Simulation summary

We ran GGA-PBEsol on monoclinic Sn2InTlTi2 (Pm) (remark: doubtful: the cell and its end members may not have kept one structure) and found that its ΔE_mix vs. Cmcm TiInSn and Cmcm TiTlSn is 30.66 meV per atom.
We ran GGA-PBEsol on monoclinic Sn4InTl3Ti4 (Cm) (remark: doubtful: the cell and its end members may not have kept one structure) and found that its ΔE_mix vs. Cmcm TiInSn and Cmcm TiTlSn is 46.29 meV per atom.